{"compound": "gaseous AuMe2(PMe3)", "system": "name: dimethyl(trimethylphosphine)gold", "method": "G0W0@ωB97X-D3(BJ)//ωB97X-D3(BJ)", "remark": "not checked against measurements", "binding energy of occupied level 25 counted down from the HOMO, degenerate levels counted once [eV]": 23.1, "binding energy of occupied level 26 counted down from the HOMO, degenerate levels counted once [eV]": 25.0}
{"compound": "Si0.5Ge0.5(100)-(2×1), with one Cl on each dimer atom", "system": "etch step Cl(g) → Cl (on the site's own Si), with the surface's Ge-Si parted (the first reaction of Cl• near the Si-Si back bond of (*Ge)(*Si)SiCl2; once the site has reacted with 1 Cl2), 1.22 nm² cell", "method": "r²SCAN+rVV10", "remark": "includes the strain of a crowded layer; one random arrangement of the alloy", "bond length of the newly formed Si–Cl bond in the product state [angstrom]": 2.05}
{"compound": "intermediate of the gas-phase ligand exchange MoO2I2 + Al(N(CH3)2)3 → MoO2(N(CH3)2)I + Al(N(CH3)2)2I", "system": "singlet, with both the old and the new bonds", "method": "PW6B95-D3(BJ)//ωB97X-D3(BJ)", "remark": "not checked against measurements", "enthalpy minus the summed enthalpies of the isolated reactants, all at 298 K [kJ mol⁻¹]": -115.4}
{"compound": "NO adsorbed on bare wurtzite-phase ZnO(10-10)", "system": "coverage 0.75 per nm², intact", "method": "ωB97M-V//r²SCAN+rVV10", "remark": "not checked against measurements", "binding energy to the surface (negative if bound) [eV]": -0.38}
{"compound": "gallium vacancy near the interface of SiO2 with the two polar faces of Al0.25Ga0.75N", "system": "5.8 Å into the Al0.25Ga0.75N from interface 1, the metal face, (0001), of Al0.25Ga0.75N against SiO2, at a site bonded to 4 N", "method": "HSE06", "remark": "one site in one model", "net spin polarization N↑ − N↓ in charge state -1 [μB]": 2, "d(N–N), shortest across the vacancy in the -1 charge state [angstrom]": 3.54, "Hirshfeld spin population of the most spin-polarized atom, N, charge state -1 [μB]": 0.76}
{"compound": "Co/Mo(211) (single adatom)", "method": "r²SCAN+rVV10", "remark": "this method missed its lab check on metal adatoms; functionals disagree on its spin; the slab's magnetism may be an artefact", "Ead, free-atom reference (negative for exothermic adsorption) [eV]": -4.574}
{"compound": "orthorhombic molybdenum carbide (Mo2C)", "space_group": "Pbcn, #60", "system": "interstitial Ge", "method": "RPBE on r²SCAN geometries", "remark": "not checked against measurements", "solution energy of Ge relative to bulk Ge [eV]": 4.88}
{"compound": "hydroxylated (010) surface of β-Ga2O3 with OH densities of 5.8 nm⁻² (terminal) and 5.8 nm⁻² (bridging)", "system": "N atom (in C6H18N3Zr; bonded to 2 C and Zr; one of 2 alike) of the adsorbed product of the step O-H* + Zr(NMe2)4 → O-Zr(NMe2)3* + HNMe2, coverage 0.73 per nm²", "method": "r²SCAN+rVV10", "remark": "the product may have lower forms", "min. N-C bond distance [angstrom]": 1.44, "d_max(N–C) [angstrom]": 1.45, "r(N-Zr) [angstrom]": 2.07, "height h above the top non-H atom of the adsorbate-free slab [angstrom]": 1.7}
{"compound": "α-TeO2", "system": "Br-for-O substitution", "method": "DD-RSH-CAM", "remark": "this charge state isn't settled", "shortest Br–Te separation, defect charge +1 [angstrom]": 2.56, "Br off-site displacement, q = +1 [angstrom]": 0.35, "shortest Br–Te separation, defect charge -1 [angstrom]": 2.59, "Br off-site displacement, q = -1 [angstrom]": 0.26, "shortest Br–Te separation, defect charge -3 [angstrom]": 2.78, "Br off-site displacement, q = -3 [angstrom]": 0.48}
{"compound": "amorphous 3:1:2 indium-gallium-zinc oxide", "system": "In atom (bonded to 6 O; 3.97 Å from the defect) at an O vacancy with one H 3.3 Å away (charge -1; as H on metal; the missing O was bonded to 3 In and 1 Zn; the metals nearest to the vacant site are In at 1.7 Å, In at 2.1 Å, In at 2.5 Å, In at 2.7 Å and Zn at 3.7 Å)", "method": "HSE06 on r²SCAN geometries", "remark": "such values missed their lab check, which had only other elements; a learned potential made the glass; it may ionize in a larger cell; metals trap two of the electrons, and in HSE06 such forms are almost never as stable as charge +1", "quadrupole coupling constant C_Q of ¹¹⁵In [MHz]": -278}
{"compound": "pristine GaN (10-10) facet", "system": "surface Ga atom (bonded to 3 N, and to C of the adsorbate; 0.1 Å above the adsorbate-free surface's top heavy atom; one of 2 alike) beside intact adsorbed hexafluorobutadiene, coverage 1.01 per nm²", "method": "PBEsol ΔSCF on r²SCAN+rVV10 geometries", "remark": "its lab check passed, but had no case like this; its calibration, in a metal, may not carry over", "EB(Ga 2p3/2) (adsorbate-free surface E_vac = 0, calibrated to one experimental line) [eV]": 1121.74}
{"compound": "amorphous SiO2 with a free OH density of 1.4 nm⁻²", "system": "etch step (*O)3Si(OH) + HF(g) + H2O(g) → (*O)2SiF(OH) + *OH + H2O(g) (HF breaking the Si-O back bond, with H2O as the proton's relay), at the Si that starts bonded to O at 1.62, O at 1.63, O at 1.65 and O at 1.66 Å, whose 1.66 Å bond breaks, 1.45 nm² cell", "method": "HSE06-D3(BJ)//r²SCAN+rVV10", "remark": "r2SCAN+rVV10 missed its lab check on barriers; one patch of a glass that a learned potential made; one site of one small amorphous model; other bonds change too; the surface is metastable, as it has a lower form", "overall reaction barrier, taken as the greatest climb from any state to a later one on the energy profile including desorption [eV]": 0.72}
{"compound": "the aqueous cleavage of the Si-O bond of Si(CH2NH2)(OH)2-OSiH3 (a cluster model of a low-k film or a silane's monolayer) by acid hydrolysis with H3O⁺", "system": "3 further explicit waters, etchant at 1 mol/L, associative path", "method": "ωB97M-V/SMD//B3LYP-D4", "remark": "this method missed its lab check", "relative electronic energy of TS1 (Si–O formation and 2 H transfers, separated reactants taken as zero) [kJ mol⁻¹]": -58.7, "relative electronic energy of the adduct intermediate (separated reactants set to zero) [kJ mol⁻¹]": -62.3, "relative electronic energy of transition state 2 (Si-O scission and H transfer, separated reactants as zero) [kJ mol⁻¹]": -54.3}
{"compound": "a single W adatom on Cu(100) with a quarter monolayer of S", "method": "r²SCAN+rVV10", "remark": "not checked against measurements; the adatom is metastable, as it's lower once it enters or rearranges the surface; it may sink or react before it hops; the added element's arrangement is assumed", "hopping diffusion barrier E_hop along the lowest-barrier direction [eV]": 1.126}
{"compound": "nonpolar orthorhombic HfO2 (space group Pbcn) with La substituting 6.25% of the cations, 1.56% of the O sites vacant for charge compensation and a further 3.12% of the O sites vacant without compensation", "system": "stress-free, one quasi-random Hf30La2O61 cell", "method": "HSE06 on r²SCAN+rVV10 geometries", "remark": "not checked against measurements; an electronic state is unsure", "E_HOMO − E_HOMO(polar Pca2_1 phase), anion-aligned [eV]": -0.24, "conduction band minimum relative to that of the polar Pca21 phase (aligned at the anions) [eV]": -0.42}
{"compound": "hydroxylated monoclinic ZrO2(001) surface with a bridging OH density of 7.5 nm⁻²", "system": "reaction O-H* + AlCl3 → O-AlCl2* + HCl (first ligand exchange), 1.07 nm² cell", "method": "ωB97M-V//r²SCAN+rVV10", "remark": "r2SCAN+rVV10 missed its lab check on barriers; a higher saddle may lie on the way; a lower path may exist", "activation barrier from the adsorbed state [eV]": 1.09, "transition-state energy relative to the separated reactants [eV]": -1.83, "reverse barrier from an intermediate [eV]": 1.17, "energetic span of the reaction path, desorption included (largest rise from any state to a later one) [eV]": 1.09}
{"compound": "amorphous La2O3", "system": "reaction La-O + NH3 → La-NH2 + H-O of one molecule with one La-O bond, at one 2.34 Å bond picked as typical, with the attacked La bonded to 7 O, and the leaving O to 4 La at angles of 96°, 102° and 102° to the bond", "method": "r²SCAN+rVV10", "remark": "barely checked against measurements; a learned potential made the glass; other bonds change too; probably about 0.2 eV too low, to judge by coupled cluster on molecules; the search is unsure in glasses with a metal; the attacked bond doesn't fully break; a higher saddle may lie on the way", "saddle-point energy (isolated molecule + pristine glass taken as zero) [eV]": 1.22}
{"compound": "amorphous In-Ga mixed oxide with a molar In-to-Ga ratio of 1:5", "system": "Ga atom (bonded to 5 O; 3.14 Å from the defect) at an O vacancy (charge +2; the missing O was bonded to 1 In and 2 Ga; nearest metals Ga at 2.4 Å, Ga at 2.6 Å, In at 2.6 Å, In at 3.0 Å and Ga at 3.1 Å)", "method": "r²SCAN", "remark": "not checked against measurements; a learned potential made the glass; includes a lasting rearrangement of the glass; without the cell's charged background, about 0.2 eV higher per unit of positive charge; with the core hole its sign may differ", "initial-state Ga 1s core-level binding energy shift relative to the Ga average in the defect-free film [eV]": 0.01, "initial-state Ga 1s core-level binding energy shift relative to the same atom in the defect-free structure [eV]": -0.01}
{"compound": "tetragonal rutile SnO2", "system": "Ca-for-Sn substitution, net spin 3 μB at charge +1 and 2 μB at charge 0", "method": "HSE06", "remark": "the spin is unsure", "(0/+1) level relative to the valence band maximum [eV]": 0.30, "(0/+1) level's depth below the conduction band minimum [eV]": 2.56}
{"compound": "monoclinic HfO2(001) sandwiched between TaN(001) electrodes", "system": "Hf atom (bonded to 1 H at 1.97 Å and 5 O at 1.99 to 2.26 Å; bonded to the added H; 3.2 Å into the monoclinic HfO2(001) from the electrode's outer plane) at interstitial H (1.8 Å into the monoclinic HfO2(001) from the electrode's outer plane) in a stack", "method": "r²SCAN ΔSCF", "remark": "atoms' shifts narrowly missed their lab check; one small model of the interface; the stack has a lower, rebuilt form; a final state screened by an electron from the metal, up to 1 eV under the poorly screened one; the oxide's binding energies are probably too high", "Hf 4f BE shift vs. HfF4(g) (solid from EF, gas from E_vac) [eV]": -8.03}
{"compound": "cubic Y2O3", "space_group": "Ia-3, #206", "system": "Co-for-Y substitution, on the Y site with 6 O neighbours at a mean 2.28 Å, net spin 4 μB at charge 0 and 3 μB at charge -1", "method": "r²SCAN", "remark": "the carrier changes its orbital on the way; a real capture probably passes through an excited state; such barriers missed their lab check, and real ones can be far lower", "classical electron trapping barrier from configuration-coordinate potential energy curves, defect charge 0 before capture [eV]": 0.91, "non-radiative electron-capture barrier by Marcus theory, starting from charge state 0 [eV]": 0.93}
{"compound": "(001) face of silicon (2×1 structure, rest of the surface covered with H)", "system": "band of the bend of GeH bonded to three Si (2 modes per cell) at the reacting site before the step Br* + H* → HBr(g) (at neighbouring atoms of two dimers in one row (Ge-Br and Ge-H)), 2.4 nm² cell", "method": "rev-vdW-DF2", "harmonic vibrational frequency (intensity-weighted average) [cm^-1]": 535}
{"compound": "HfO2(001) (monoclinic, aminated, 3.8 bridging NH2 + 3.8 bridging OH per nm²)", "system": "C atom (bonded to 2 H, O and C) of intact adsorbed EtOH, coverage 0.95 per nm²", "method": "PBEsol ΔSCF on r²SCAN+rVV10 geometries", "remark": "its lab check passed, but had no case like this; the surface is metastable, as it has a lower form", "EB(C 1s) (adsorbate-free surface E_vac = 0, calibrated to one experimental line) [eV]": 291.69}
{"compound": "SiO2 on the polar planes of GaN", "system": "N atom (bonded to 1 Si at 1.83 Å and 3 Ga at 1.93 to 1.96 Å; 3.1 Å from the defect's centre; 0.7 Å into the GaN from the interface at the N face (000-1) of GaN) at an N dangling bond (backed by three Ga) with O in place of the N (charge 0; 1.1 Å into the GaN from the interface at the N face (000-1) of GaN) in a stack", "method": "PBEsol ΔSCF on HSE06 geometries", "remark": "atoms' shifts narrowly missed their lab check; one small model of the interface", "N 1s core-level shift (CLS) from the mean binding energy inside the GaN in the absence of the defect [eV]": 0.24, "initial-state contribution to the N 1s core-level shift relative to the mean line position inside defect-free GaN [eV]": -0.11, "screening contribution to the N 1s core-level shift, referenced to the average inside the GaN without the defect [eV]": 0.35}